First-principles data

pristine β-Si3N4(10-10), surface N atom (bonded to 4 Si; 1.9 Å below the adsorbate-free surface's top heavy atom) beside intact adsorbed Hf(NMe2)4, coverage 0.76 per nm² by r2SCAN ΔSCF on r2SCAN+rVV10 geometries (remark: its lab check passed, but had no case like this; at best metastable, as a reacted form is lower; a bond of the surface opens) → core-level N 1s binding energy (from the vacuum level of the adsorbate-free surface, calibrated to one measured line) 404.12 eV, core-level N 1s binding-energy shift (relative to the substrate's own line) 0.60 eV, initial-state part of the N 1s shift (relative to the substrate's own line) 1.06 eV, final-state (screening) part of the N 1s shift (relative to the substrate's own line) -0.46 eV
(101)-oriented α-cristobalite SiO2 with a single-silanol surface concentration of 4.9 × 10¹⁴ cm⁻², N atom (in C5H15N2O3Sn; bonded to 2 C and Sn; accepting an H bond from O; one of 2 alike) of the adsorbed product of the step O-SnMe(NMe2)2* + O3 → O-Sn(NMe2)2(OOOMe)* (earlier: SnMe(NMe2)3 binds at O-H and loses NMe2 as HNMe2), coverage 0.61 per nm² by PBEsol ΔSCF on r2SCAN+rVV10 geometries (remark: its lab check passed, but had no case like this; the product may have lower forms) → core-level N 1s binding energy (from the vacuum level of the adsorbate-free surface, calibrated to one measured line) 404.71 eV